phonons alone in r2SCAN, at 300 K run on MoB3 (R-3m) finished: electronic mean free path ℓ at T = 300 K from r²SCAN, with any spin–orbit coupling correction included = 17.4 nm, phonon-limited electrical resistivity at 300 K = 19.83 μΩ-cm
phonons alone in r2SCAN, at 300 K run on Ca3InN (Pm-3m) finished: electronic mean free path ℓ at T = 300 K from r²SCAN, with any spin–orbit coupling correction included = 6.6 nm, phonon-limited electrical resistivity at 300 K = 27.43 μΩ-cm
the Boltzmann equation for a metal (on r2SCAN's electron-phonon coupling, with PBEsol's spin-orbit correction) run on LiPt7 (Fm-3m) finished: electronic mean free path ℓ at T = 300 K from r²SCAN, with any spin–orbit coupling correction included = 5.0 nm, ρph(300 K) from r2SCAN with any SOC correction = 15.67 μΩ-cm, 300 K resistivity of 8-nm-wide square nanowires from r2SCAN, corrected for spin-orbit interaction where applicable = 24.4 μΩ-cm, electron momentum relaxation time at 300 K (Drude model) = 9.2 fs, ratio of worst-direction to best-direction resistivity in r2SCAN, after any SOC correction = 1.00, lowest principal value of ρe-ph at 300 K from r2SCAN with any correction for spin-orbit interaction = 15.67 μΩ-cm
the Boltzmann equation for a metal (on r2SCAN's electron-phonon coupling, with PBEsol's spin-orbit correction) run on Sc2HfN3 (P-3m1) finished: electronic mean free path ℓ at T = 300 K from r²SCAN, with any spin–orbit coupling correction included = 11.7 nm, ρph(300 K) from r2SCAN with any SOC correction = 13.24 μΩ-cm, 300 K resistivity of 8-nm-wide square nanowires from r2SCAN, corrected for spin-orbit interaction where applicable = 28.8 μΩ-cm, r2SCAN Drude scattering time τ of electrons at 300 K, including any SOC correction = 12.9 fs, ratio of worst-direction to best-direction resistivity in r2SCAN, after any SOC correction = 1.38, lowest principal value of ρe-ph at 300 K from r2SCAN with any correction for spin-orbit interaction = 12.02 μΩ-cm
phonons alone in r2SCAN, at 300 K run on Ba2Pd6As5 (I4/mmm) finished: electronic mean free path ℓ at T = 300 K from r²SCAN, with any spin–orbit coupling correction included = 2.0 nm, phonon-limited electrical resistivity at 300 K = 76.56 μΩ-cm
phonons alone in r2SCAN, at 300 K run on Zr2MoIn (P4/mmm) finished: electronic mean free path ℓ at T = 300 K from r²SCAN, with any spin–orbit coupling correction included = 5.5 nm, ρph(300 K) from r2SCAN with any SOC correction = 35.24 μΩ-cm
the Boltzmann equation for a metal (on r2SCAN's electron-phonon coupling, with PBEsol's spin-orbit correction) run on Ta3Re (Fm-3m) finished: electronic mean free path ℓ at T = 300 K from r²SCAN, with any spin–orbit coupling correction included = 8.6 nm, phonon-limited electrical resistivity at 300 K = 8.62 μΩ-cm, 300 K resistivity of 8-nm-wide square nanowires from r2SCAN, corrected for spin-orbit interaction where applicable = 17.4 μΩ-cm, r2SCAN Drude scattering time τ of electrons at 300 K, including any SOC correction = 10.6 fs, ratio of worst-direction to best-direction resistivity in r2SCAN, after any SOC correction = 1.00, lowest principal value of ρe-ph at 300 K from r2SCAN with any correction for spin-orbit interaction = 8.62 μΩ-cm
the Boltzmann equation for a metal (on r2SCAN's electron-phonon coupling, with PBEsol's spin-orbit correction) run on Zr3PbN (Cmcm) finished: electronic mean free path ℓ at T = 300 K from r²SCAN, with any spin–orbit coupling correction included = 4.6 nm, phonon-limited electrical resistivity at 300 K = 46.32 μΩ-cm, 300 K resistivity of 8-nm-wide square nanowires from r2SCAN, corrected for spin-orbit interaction where applicable = 28.0 μΩ-cm, r2SCAN Drude scattering time τ of electrons at 300 K, including any SOC correction = 10.3 fs, ratio of worst-direction to best-direction resistivity in r2SCAN, after any SOC correction = 5.55, lowest principal value of ρe-ph at 300 K from r2SCAN with any correction for spin-orbit interaction = 21.96 μΩ-cm